DFT results

Formula & Symmetry & Case & Method & Electronic DOS in a window of about ±0.4 eV centered on the Fermi energy [states/eV per atom] \\
\hline
Cu$_2$GeSeTe$_2$ & Cm, monoclinic & magnesium dopant on a copper site ($\mathrm{Mg_{Cu}}$), 1 out of 12 & PBEsol & 0.332 \\